Calculated properties

r2SCAN+rVV10 run on a 2-atom Mg cluster on bare β-Mo2N(001), lowest form found, unreacted with the surface (remark: this method missed its lab check; the slab's magnetism may be an artefact) finished: binding energy per atom against isolated adatoms (positive if bound) = 0.18 eV, energy to detach one atom as an isolated adatom = 0.36 eV, energy per atom relative to the bulk metal = -0.22 eV, binding energy per atom against free atoms (positive if bound) = 2.04 eV
r2SCAN with a full core hole run on amorphous 2:1:3 indium-gallium-zinc oxide, O atom (neighbours Ga at 1.89 Å (which has 4 O), Zn at 1.96 Å (4 O), Zn at 2.07 Å (4 O), In at 2.38 Å (3 O); 3.18 Å from the defect) at an O vacancy (charge 0; the missing O was bonded to 2 In and 2 Zn; nearest metals In at 1.6 Å, Zn at 1.8 Å, In at 2.3 Å, Zn at 2.5 Å and Zn at 3.4 Å) (remark: such values missed their lab check; a learned potential made the glass) finished: shift of the onset of the O K-edge absorption (relative to the same atom without the defect) = -0.19 eV, shift of the centroid of the O K-edge absorption (relative to the same atom without the defect) = 0.00 eV
DD-r2SCAN run on AlN, W substitutional on Al, μ_tot(q = +3) = 0 μB, μ_tot(q = +2) = 1 μB (remark: such values missed their lab check) finished: relaxation energy (charge +3, from the geometry of charge +2) = 0.86 eV, Huang Rhys factor (charge +3, from the geometry of charge +2) = 14, effective phonon energy (charge +3, along the +3/+2 configuration coordinate) = 53 meV, relaxation energy (charge +2, from the geometry of charge +3) = 0.84 eV, Huang Rhys factor (charge +2, from the geometry of charge +3) = 14, effective phonon energy (charge +2, along the +3/+2 configuration coordinate) = 51 meV
r2SCAN+rVV10 run on hydroxylated (0001) face of wurtzite-phase ZnO with bridging OH at an areal density of 5.6 nm⁻², band of the O-H stretch of OH bonded to Zn (one mode per cell) at the reacting site after the step O-H* + HfCl4 → O-HfCl3* + HCl, cell area 1.1 nm² (remark: the slab has an unscreened polarization field; the product may have lower forms) finished: mean length of the stretching bonds = 0.961 Å, Cartesian force constant between the bond's two atoms (along the bond) = 50.1 eV/Å²
HSE06 run on near-interface N_O in an a-Al2O3/a-InGa3Zn2O8 stack, 1.1 Å from interface 1 in a-InGa3Zn2O8, coordinated by 2 Ga and 1 In (remark: one site in one model; its depth differs with its charge; this method missed its lab check) finished: isotropic N-14 hyperfine coupling of the atom with the most spin (charge state +4) = 49.7 MHz
TASK on r2SCAN+rVV10 geometries run on 2H-WSe2 (space group P63/mmc) with Mn replacing 4.17% of the W atoms (6.7×10²⁰ cm⁻³), bulk layered material, dopants in the neutral charge state, periodically repeated, pristine-host r2SCAN+rVV10 cell, C2v (mm2) point symmetry at the dopant site, without SOC (remark: not checked against measurements; another form is close in energy, and other methods may prefer it; the valence band edge is ill-defined) finished: computed mean energy of the second-lowest majority-spin impurity band in the gap (above the valence band edge) = 0.75 eV, computed bottom of the second-lowest majority-spin impurity band in the gap (above the valence band edge) = 0.64 eV, computed top of the second-lowest majority-spin impurity band in the gap (above the valence band edge) = 0.88 eV, filling of the second-lowest majority-spin impurity band in the gap = 0.0 %, share on Mn of the second-lowest majority-spin impurity band in the gap = 23 %, share on Mn's neighbors of the second-lowest majority-spin impurity band in the gap = 32 %
binary-encounter-Bethe (BEB) theory on Hartree-Fock orbitals with an ωB97M-V threshold run on gaseous Cr(CO)5(CNMe), name: pentacarbonyl(methyl isocyanide)chromium (remark: not checked against measurements; its ionization threshold is unsure) finished: peak total electron-impact ionization cross section = 22.5 Å², electron energy at the peak of the ionization cross section = 94 eV
r2SCAN run on Si, interstitial Mn paired with Ga at a substitutional site, μ_tot(q = +1) = 5 μB, μ_tot(q = 0) = 4 μB (remark: such values missed their lab check) finished: emission width at 0 K (hole capture at charge 0) = 0.10 eV